Computed values

[DFT-PBE] orthorhombic FeTeSe (Pmn2_1), +2% (001) biaxial strain, out-of-plane dimension fixed: mean in-plane stress σ∥ (positive = tensile) = 4.842 GPa
[RPBE] hexagonal YAlO3 (P63/mmc): computed VBM–CBM gap = 3.72 eV
[DFT-r2SCAN] tetragonal HgCl (mercury(I) chloride) (I4/mmm), (100) in-plane biaxial strain of -2% (remark: doubtful): reciprocal of the direction-averaged inverse hole effective mass = 1.087 mₑ
[DFT-PBE] SrPbZrTiO6 (F-43m), +3.6% biaxial strain in the (001) plane, other dimensions held (remark: doubtful): reciprocal of the direction-averaged inverse hole effective mass = 1.745 mₑ
[DFT-PBE] trigonal LiInTe2 (lithium indium telluride) (P3m1), (0001) in-plane biaxial strain of +2.25%: E_strained − E_unstrained = 6.201 meV atom⁻¹, mean in-plane stress σ∥ (positive = tensile) = 1.133 GPa
[PET-OMAD-S (machine-learned potential)] monoclinic Cu2SnS3 (dicopper tin trisulfide) (Cm), Cm-ordered: E_form = -0.31 eV/atom [experiment: Cu2SnS3 (phase not stated): formation enthalpy = -263.79 kJ/mol (298 K, from measured reaction enthalpy plus reference data)]
[DFT-PBE] trigonal NbZr2N3 (P-3m1), in the unit cell of HfZr2N3: electronic density of states near the Fermi level (within about 0.2 eV) = 0.390 states/eV per atom
[PET-OMat-S (machine-learned potential)] Ti2SiGe (Pmmm), -0.5% biaxial strain in the (001) plane: volume = 15.4 Å³/atom
[DFT-PBE] β-Si3N4 (P63/m), +0.8% uniaxial strain along [0001]: electron effective mass = 0.50 mₑ [experiment: Si3N4 (amorphous): electron mass = 0.5 m_e (film, approximate value)]
[DFT-PBE] hexagonal Pd2SeTe (P-6m2), (0001) in-plane biaxial strain of +1% (remark: without LO-TO splitting): highest phonon wavenumber at q = 0 (without LO–TO splitting) = 180 cm-1
[PBE+D3(BJ)] rhombohedral Bi2InSbTe6 (R3m), (0001) in-plane biaxial strain of +2.4%: E_strained − E_unstrained = 6.486 meV atom⁻¹, mean in-plane stress σ∥ (positive = tensile) = 1.315 GPa
[DFT-PBEsol] tetragonal CaNi2As2 (I4/mmm): ρ0λ along c = 8.893 10⁻¹⁶ Ω m²
[LAK] orthorhombic Ca2ZrSnO6 (Amm2) (remark: doubtful: it includes the strain energy of another functional's geometry): E_form = -2.99 eV/atom
[DFT-PBEsol] tetragonal ZrTiN2 (P4/mmm), (001) in-plane biaxial strain of +1.2%: electronic density of states near the Fermi level (within about 0.2 eV) = 0.437 states/eV per atom, mean Fermi velocity ⟨vF⟩ = 7.042 10⁵ m/s
[DFT-PBE] NiCu5 (P4/mmm), +1% uniaxial strain along [100]: computed VBM–CBM gap = 0.00 eV
[rSCAN] rhombohedral ScAl3O6 (R3), -1.5% (0001) biaxial strain, out-of-plane dimension fixed: electron effective mass = 2.59 mₑ
[DFT-PBEsol] ZrTi3N4 (Pm-3m), +2% uniaxial strain along [001]: mass density = 5.935 g/cm3, average nearest-neighbor distance = 2.150 Å, shortest Ti–neighbor distance in the first coordination shell = 2.150 Å, distance from Ti to its farthest first-shell neighbor = 2.201 Å, average transverse strain = -0.391 %
[DFT-PBEsol] tetragonal KMgScN2 (P-4m2), [001] axis strained uniaxially by +0.8%: lattice constant a = 3.896 Å, cell parameter along the c axis = 6.254 Å, mass density = 2.385 g/cm3, average nearest-neighbor distance = 2.297 Å, shortest Mg–neighbor distance in the first coordination shell = 2.119 Å, distance from Mg to its farthest first-shell neighbor = 2.119 Å
[DFT-PBEsol] orthorhombic Lu2RhCoC2 (Pmmm), (100) in-plane biaxial strain of -0.75%: electronic density of states near the Fermi level (within about 0.2 eV) = 0.514 states/eV per atom, E_strained − E_unstrained = 2.055 meV atom⁻¹, mean in-plane stress σ∥ (positive = tensile) = -3.120 GPa
[DFT-PBEsol] LiNbO3-type lithium tantalate (remark: doubtful): electron effective mass = 0.93 mₑ
[DFT-PBEsol] orthorhombic ZrSi (zirconium monosilicide) (Cmmm), optimized from a Cmmm geometry: electronic density of states near the Fermi level (within about 0.4 eV) = 0.516 states/eV per atom
[DFT-PBEsol] rhombohedral Ca4PtO6 (R-3c): mass density = 5.397 g/cm3, average nearest-neighbor distance = 2.155 Å, lattice constant a = 9.279 Å, cell parameter along the c axis = 11.18 Å, average first-shell bond length around the Ca site = 2.472 Å [experiment: a = 9.332, c = 11.264 Å (K4CdCl6 type)]
[LDA+SOC] orthorhombic RuCuAl4 (Cmmm), (100) in-plane biaxial strain of -1.5%: electronic density of states near the Fermi level (within about 0.2 eV) = 0.315 states/eV per atom
[DFT-PBE] tetragonal NbP (niobium phosphide) (I4_1md), [001] axis strained uniaxially by +1.5%: lattice constant a = 3.329 Å, cell parameter along the c axis = 11.62 Å, mass density = 6.390 g/cm3, average nearest-neighbor distance = 2.547 Å, shortest Nb–neighbor distance in the first coordination shell = 2.547 Å, distance from Nb to its farthest first-shell neighbor = 2.551 Å [experiment: unstrained NbP (NbAs type, I41md): a = 3.33, c = 11.38 Å; unstrained NbP (tetragonal, I41md): density = 6.5 g/cm³ (298 K)]